DFT results

Task: estimate the LDA result for the (11-20) surface of TiNb3C2P2 (P3m1) (8.1 Å film).
Answer: density of states within about 0.2 eV of the Fermi energy 0.559 states/eV per atom

Q: What does r²SCAN give for SrAu2SiSe4 (I222)?
A: The a is 6.579 Å, the b-axis lattice constant is 7.744 Å, the cell parameter along the c axis is 8.437 Å, the crystal density is 6.378 g/cm^3, the mean nearest-neighbour distance is 2.446 Å and the shortest nearest-neighbor distance is 2.304 Å.

Q: What does HSE12s give for the (100) face of Sc3SeS2 (#71) (3.7 Å slab)?
A: The density of states within about 0.2 eV of the Fermi energy is 0.464 states/eV per atom.

Task: estimate the r²SCAN result for InGaAsSb (#99).
Answer: density of states within about 0.4 eV of the Fermi energy 0.342 states/eV per atom